Calculated properties

We ran r2SCAN+rVV10 on Ag<sub>3</sub>TeBr<sub>2</sub>Cl<sub>6</sub> in C2/m, #12 and found that its cell volume per atom is 25 Å3/atom. When Ba2Sb2O5 in Pnma is calculated with hybrid DFT (HSE06), the calculated smallest valence-to-conduction band separation at the same k-point is 3.39 eV, the calculated band gap with SOC is 3.38 eV and the calculated smallest direct gap including spin–orbit coupling (SOC) is 3.39 eV.